Calculated properties

At the r2SCAN level, ScZrN2 (R-3m) shows an average volume per atom of 11.7 Å^3/atom.

According to r2SCAN, cesium hexafluoroaurate(V) (CsAuF₆) (R3̄m) has an optical dielectric constant calculated with r2SCAN of 2.32.